Calculated properties

Q: What does PBEsol on HSE06 geometries give for Hf on Ga's site next to Li on Ga's site in beta-Ga2O3 (C2/m) (charge 0, spin 1/2, on the Ga site with 6 O at a mean 2.00 Å and the Ga site with 6 O at a mean 2.00 Å, about C1 symmetry, nucleus: Ga with 4 O at 1.81 to 1.90 Å, 1.9 Å from the atom with the most spin)?
A: The ⁶⁹Ga quadrupole coupling constant is 17.2 MHz and the integrated spin magnetization in the atom's Voronoi volume is -0.003 electrons.

Q: What does HSE06 give for F on N's site next to Mn on Ga's site in wurtzite GaN (P63mc) (charge +1, spin 5/2, about Cs symmetry, nucleus: Ga with 4 N at 1.90 to 1.96 Å, 3.24 Å from the atom with the most spin)?
A: The ⁶⁹Ga quadrupole coupling constant is -12.6 MHz, the quadrupolar asymmetry parameter ηQ is 0.89, the integrated spin magnetization in the atom's Voronoi volume is 0.010 electrons, the s-projected spin magnetization within the atom's PAW sphere is 0.002 electrons, the spin-up minus spin-down p occupation in the atom's PAW sphere is 0.004 electrons and the d-orbital spin population in the atom's PAW sphere is 0.002 electrons.

Task: estimate the r²SCAN on HSE06 geometries result for F on O's site next to Ga on Hf's site in HfZrO4 (Pc) (polar orthorhombic phase, Hf and Zr in alternate (001) planes, charge -1, spin 1/2, on the O site with 2 Hf and 1 Zr at a mean 2.11 Å, about C1 symmetry, nucleus: Ga with 3 O at 1.97 to 2.00 Å, part of the defect and with the most spin) (remark: this charge is never the stable one).
Answer: ⁶⁹Ga quadrupole coupling constant 17.9 MHz and integrated spin magnetization in the atom's Voronoi volume 0.494 electrons

Task: estimate the DD-PBE0 on HSE06 geometries result for Re replacing Ga (ReGa) in IGZO (P2/m) (Ga and Zn ordered in rows, charge +1, spin 3/2, about C1 symmetry, nucleus: Ga with 4 O at 1.88 to 1.92 Å, 3.18 Å from the atom with the most spin).
Answer: ⁶⁹Ga quadrupole coupling constant -11.9 MHz and integrated spin magnetization in the atom's Voronoi volume 0.012 electrons

Q: What does HSE06 give for the Ga-Al pair (GaIn–AlIn) in bixbyite indium oxide (Ia-3) (charge +1, spin 1/2, on the In site with 6 O at a mean 2.18 Å and the In site with 6 O at a mean 2.19 Å, about C1 symmetry, nucleus: Ga with 5 O at 1.91 to 2.06 Å, part of the defect, 2.71 Å from the atom with the most spin) (remark: the sign means little, as η is near 1)?
A: The ⁶⁹Ga quadrupole coupling constant is -15.2 MHz and the quadrupolar asymmetry parameter ηQ is 0.93.

Task: estimate the DD-PBE0 on HSE06 geometries result for Ga on Zr's site next to Sc on Zr's site in monoclinic ZrO2 (P21/c) (charge -1, spin 1/2, about C1 symmetry, nucleus: Ga with 6 O at 1.92 to 2.11 Å, part of the defect, 2.11 Å from the atom with the most spin) (remark: this charge is never the stable one).
Answer: ⁶⁹Ga quadrupole coupling constant 20.3 MHz and integrated spin magnetization in the atom's Voronoi volume -0.007 electrons